| Compound | System | Functional | Remark | Change in the barrier to electrons at the gate electrode (positive when the effective work function goes up) [eV] |
|---|---|---|---|---|
| O replacing N in the TiN(111) / a-HfO2 / TiN(111) stack with 5.2 O atoms per nm² in excess | 1.1 Å inside the electrode from interface 1, at a site bonded to 6 Ti, 8.6×10¹³ per cm² | HSE06 | one site in one model; run without spin; only its sign was checked against measurements | 0.01 |
| interstitial O in a stack of orthorhombic Hf0.5Zr0.5O2 between TiN(111) electrodes with 5.6 more O per nm² | 1.5 Å from the electrode's outer plane at interface 2, 6.3×10¹³ per cm² | r2SCAN | one site in one model; the defect moves or rebonds away from this site; the oxide holds a little charge at the Fermi level; only its sign was checked against measurements | 0.25 |